{"formula": "monoclinic Cr3Sn2Se8", "sg": "#12", "case": "neutral Cr monovacancy (site 1 of 2), 26-atom supercell", "xc": "HSE06", "net spin moment of the cell [μB]": 13.7, "largest spin moment on one atom [μB]": 3.248}
{"formula": "rhombohedral GdNaSe2", "sg": "#166", "case": "S on the Se site, S doping level: 25%", "xc": "r2SCAN", "net spin moment of the cell [μB]": 14, "largest spin moment on one atom [μB]": 7.019}
{"formula": "tetragonal Cu2LaO4", "sg": "#88", "case": "neutral Cu monovacancy, 28-atom supercell", "xc": "HSE06", "net spin moment of the cell [μB]": 1, "largest spin moment on one atom [μB]": 0.686}
{"formula": "SiS2", "sg": "P21/c", "case": "Zn substituting for Si, 1 in 12", "xc": "r²SCAN+D3(BJ)", "net spin moment of the cell [μB]": 2, "largest spin moment on one atom [μB]": 0.280}
{"formula": "monoclinic Al4Ga3As7", "sg": "#8", "case": "neutral As monovacancy (site 6 of 7), 28-atom supercell", "xc": "r²SCAN+D3(BJ)-ATM", "remark": "doubtful: the moment doesn't fit the electron count, so bands are partly filled on this k-mesh", "net spin moment of the cell [μB]": 0.554, "largest spin moment on one atom [μB]": 0.090}
{"formula": "trigonal Zn2HgS2Te", "sg": "#156", "case": "neutral S antisite on the Hg site, 24-atom supercell", "xc": "EV93", "remark": "doubtful: the moment doesn't fit the electron count, so bands are partly filled on this k-mesh", "net spin moment of the cell [μB]": 0.664, "largest spin moment on one atom [μB]": 0.209}
{"formula": "MgMoN2", "sg": "P63/mmc", "case": "Na substituting for Mo, 1 in 8", "xc": "PBEsol", "net spin moment of the cell [μB]": 0.995, "largest spin moment on one atom [μB]": 0.153}
{"formula": "In5AlP2As4", "sg": "P3m1", "case": "neutral P vacancy (next to 4 In), 48-atom cell", "xc": "HSE06", "remark": "doubtful", "net spin moment of the cell [μB]": 0.500, "largest spin moment on one atom [μB]": 0.056}
{"formula": "Mg2PN3", "sg": "Cmc21", "case": "Au substituting for P, 25% Au", "xc": "r2SCAN", "net spin moment of the cell [μB]": 2, "largest spin moment on one atom [μB]": 0.469}
{"formula": "chalcopyrite silver aluminum diselenide", "case": "Rh on the Al site, 1 in every 8 substituted", "xc": "r2SCAN", "net spin moment of the cell [μB]": 2, "largest spin moment on one atom [μB]": 1.184}
{"formula": "trigonal Hf2SSe3", "sg": "#156", "case": "neutral Se monovacancy (site 2 of 3), 24-atom supercell", "xc": "rev-vdW-DF2", "remark": "doubtful: the moment doesn't fit the electron count, so bands are partly filled on this k-mesh", "net spin moment of the cell [μB]": 1.5, "largest spin moment on one atom [μB]": 0.221}
{"formula": "orthorhombic potassium silver carbonate", "sg": "#73", "case": "N on the O site (4-fold site), 1 in every 12 substituted", "xc": "r2SCAN", "net spin moment of the cell [μB]": 1, "largest spin moment on one atom [μB]": 0.416}
{"formula": "orthorhombic VTaO5", "sg": "#62", "case": "Zn on the vanadium site, 1 in every 4 substituted", "xc": "MS-B86bl", "remark": "doubtful: the moment doesn't fit the electron count, so bands are partly filled on this k-mesh", "net spin moment of the cell [μB]": 2.502, "largest spin moment on one atom [μB]": 0.919}
{"formula": "scheelite-type barium molybdate", "sg": "#88", "case": "Ga on the Mo site, Ga doping level: 12.5%", "xc": "PBEsol", "net spin moment of the cell [μB]": 3, "largest spin moment on one atom [μB]": 0.588}
{"formula": "WVS4", "sg": "P-3m1", "case": "Se substituting for S (site 1 of 4), 1 in 24", "xc": "HSE06+D3(BJ)", "net spin moment of the cell [μB]": 6.093, "largest spin moment on one atom [μB]": 1.165}
{"formula": "rhombohedral FeLa2LiO6", "sg": "#148", "case": "Ge on the O site, 1 in every 24 substituted", "xc": "mBEEF", "remark": "not the ground state", "net spin moment of the cell [μB]": 14, "largest spin moment on one atom [μB]": 3.244}
{"formula": "orthorhombic scandium sesquisulfide", "sg": "#70", "case": "Si on the S site (site 2 of 2), 1 in every 24 substituted", "xc": "r²SCAN+D3(BJ)", "net spin moment of the cell [μB]": 2, "largest spin moment on one atom [μB]": 0.764}
{"formula": "double perovskite La2MgGeO6", "case": "Na on the La site, 1 in every 8 substituted", "xc": "WC", "remark": "doubtful: the moment doesn't fit the electron count, so bands are partly filled on this k-mesh", "net spin moment of the cell [μB]": 1.801, "largest spin moment on one atom [μB]": 0.129}
{"formula": "CuSiO3", "sg": "Pmma", "case": "Cr substituting for Cu, 1 in 6", "xc": "r2SCAN", "remark": "not the ground state", "net spin moment of the cell [μB]": 7, "largest spin moment on one atom [μB]": 2.505}
{"formula": "hexagonal Mo3Zn2O8", "sg": "#186", "case": "Mn on the Zn site (6-fold site), 1 in every 4 substituted", "xc": "r2SCAN", "net spin moment of the cell [μB]": 5, "largest spin moment on one atom [μB]": 4.262}
{"formula": "cubic InLiFr2Cl6", "sg": "#225", "case": "Si on the In site, 1 in every 4 substituted", "xc": "PBEsol", "remark": "doubtful: the moment doesn't fit the electron count, so bands are partly filled on this k-mesh", "net spin moment of the cell [μB]": 0.750, "largest spin moment on one atom [μB]": 0.246}
{"formula": "monoclinic sodium orthothioborate", "sg": "#15", "case": "neutral Na monovacancy (site 1 of 2), 28-atom supercell", "xc": "r2SCAN", "net spin moment of the cell [μB]": 1, "largest spin moment on one atom [μB]": 0.092}
{"formula": "cubic SnFeRuZr", "sg": "#216", "case": "neutral Sn monovacancy, 32-atom supercell", "xc": "r²SCAN+rVV10", "remark": "doubtful: the moment doesn't fit the electron count, so bands are partly filled on this k-mesh", "net spin moment of the cell [μB]": 15.87, "largest spin moment on one atom [μB]": 2.442}
{"formula": "monoclinic molybdenum pentafluoride", "sg": "#15", "case": "neutral Ar interstitial, 36-atom supercell", "xc": "r²SCAN+rVV10", "net spin moment of the cell [μB]": 6}
{"formula": "rhombohedral AuBa2P", "sg": "#166", "case": "neutral P monovacancy, 28-atom supercell", "xc": "r²SCAN+D3(BJ)-ATM", "remark": "doubtful: the moment doesn't fit the electron count, so bands are partly filled on this k-mesh", "net spin moment of the cell [μB]": 1.25, "largest spin moment on one atom [μB]": 0.022}
{"formula": "zincblende cadmium(II) sulfide", "sg": "#216", "case": "vanadium on the Cd site, 1 in every 16 substituted", "xc": "PBEsol", "remark": "doubtful: the k-mesh, or the interpolation on it, may be too coarse", "net spin moment of the cell [μB]": 2.926}
{"formula": "B2 MnPd", "sg": "Pm-3m", "case": "Re substituting for Mn, 1 in 16", "xc": "r2SCAN", "remark": "doubtful", "net spin moment of the cell [μB]": 1.064}
{"formula": "Cs2HfBrI5", "sg": "I4mm", "case": "neutral H interstitial, 36-atom cell", "xc": "HSE06", "remark": "doubtful", "net spin moment of the cell [μB]": 1}
{"formula": "Ti2Fe2Rh2GaAl", "sg": "P-4m2", "case": "neutral Fe-on-Ti antisite (site 1 of 2), 32-atom cell", "xc": "r2SCAN", "remark": "doubtful: the moment doesn't fit the electron count, so bands are partly filled on this k-mesh", "net spin moment of the cell [μB]": 4.222, "largest spin moment on one atom [μB]": 3.194}
{"formula": "h-yttrium indium oxide", "case": "Pd on the In site, 1 in every 6 substituted", "xc": "r2SCAN", "net spin moment of the cell [μB]": 1, "largest spin moment on one atom [μB]": 0.576}
{"formula": "monoclinic RuOsP4", "sg": "#10", "case": "Co on the Ru site, 1 in every 8 substituted", "xc": "rMS-RPBEl", "net spin moment of the cell [μB]": 1.004, "largest spin moment on one atom [μB]": 0.687}
{"formula": "monoclinic HgCd5Mg2Te8", "sg": "#8", "case": "Sb on the Te site (site 4 of 6), Sb doping level: 6.25%", "xc": "optB88-vdW", "remark": "doubtful: the moment doesn't fit the electron count, so bands are partly filled on this k-mesh", "net spin moment of the cell [μB]": 0.553, "largest spin moment on one atom [μB]": 0.207}